Simulation summary

formula, symmetry, method, remark, formation energy referenced to the Fm-3m phases of NbC and WC [meV atom⁻¹]
NbW7C8, Fm-3m, PBEsol, doubtful: the cell and its end members may not have kept one structure, -11.21